DFT results

1. SiO2(101) (α-cristobalite, 4.9 single silanols/nm²), reaction O-WCl5* + H2O → O-WCl4(OH)* + HCl (co-reactant's ligand exchange; following O-H* + WCl6 → O-WCl5* + HCl; the grafted W is bonded to one O of the surface), computational cell spanning 1.63 nm^2: r2SCAN+rVV10 (remark: not checked against measurements) adsorption energy before reaction (negative if bound) -0.78 eV, reaction energy (from the separated reactants to the separated products) -0.19 eV, reaction energy (from the separated reactants to the separated products, at the best site found) -0.26 eV, reaction energy (from the separated reactants to the adsorbed products, before desorption) -0.53 eV, desorption energy of the gaseous product 0.34 eV